Calculations on orthorhombic sodium gold bromide (Na<sub>4</sub>AuBr<sub>3</sub>) in Cmmm with r²SCAN yield a conduction-band effective mass of 0.35 m_e. With PBEsol, we obtain for tetragonal Li<sub>2</sub>Cs<sub>2</sub>SeTe in P4mm (remark: doubtful: two programs disagree under PBEsol) a conduction-band effective mass of 0.74 m_e. Calculations on HfZrTi2S8 in P3m1 with rVV10 (remark: doubtful: the gap is so narrow that the bands may be inverted) yield a conduction-band effective mass of 0.91 m_e. With mTASK, we obtain for trigonal B<sub>3</sub>PAsSb in P3m1 a conduction-band effective mass of 0.30 m_e. Calculations on RbAgH2Br4 in I222 with r²SCAN yield a conduction-band effective mass of 0.39 m_e. With SOGGA, we obtain for AgGaI4 in I-4 (remark: doubtful) a conduction-band effective mass of 0.41 m_e. With LDA, we obtain for monoclinic HfCs<sub>2</sub>Cl<sub>2</sub>I<sub>4</sub> in C2/m (remark: doubtful) a conduction-band effective mass of 0.98 m_e. Calculations on orthorhombic Pb<sub>2</sub>HfGeO<sub>8</sub> in Cmm2 with LDA yield a conduction-band effective mass of 0.20 m_e. Calculations on cubic francium aluminum oxide (FrAlO<sub>2</sub>) in Fd-3m with HSE06 yield a conduction-band effective mass of 0.27 m_e. Calculations on cubic potassium thallium fluoride (K<sub>3</sub>TlF<sub>4</sub>) in Pm-3m with r²SCAN yield a conduction-band effective mass of 0.70 m_e. With vdW-DF-cx, we obtain for Li2AuBr in Fm-3m (remark: doubtful: the gap is so narrow that the bands may be inverted) a conduction-band effective mass of 0.11 m_e. With PBEsol, we obtain for trigonal yttrium hafnium niobium oxide (YHfNbO<sub>6</sub>) in P-31c a conduction-band effective mass of 1.41 m_e.